the in-layer S interstitial defect in free-standing ML 2H-MoS2 was studied in rev-vdW-DF2 (remark: the same atoms are lower as another defect; not checked against measurements), where its formation energy of the neutral defect relative to α-S equals 6.03 eV, its neutral-state formation energy at the Mo-rich chemical potential limit equals 7.37 eV and its neutral-state formation energy at the S-rich chemical potential limit equals 6.03 eV.
Hf on W's site in free-standing monolayer 2H-WSe2 was studied in HSE06 hybrid DFT (remark: not checked against measurements), where its neutral defect formation energy referenced to hcp Hf and bcc W equals -0.79 eV.